Computed values

cubic strontium fluoride (110) covered by cubic SrHg(110) by r2SCAN+rVV10 with HSE06 band edges (remark: this method failed a lab check: a barrier's change between two metals on one substrate) → n-type SBH 1.12 eV, p-type SBH 7.95 eV
Pnma HfSi(110) on P63mc AlN(10-10), fit 2 by r2SCAN+rVV10 with HSE06 band edges (remark: this method failed a lab check: a barrier's change between two metals on one substrate) → n-type SBH 2.65 eV, p-type SBH 2.99 eV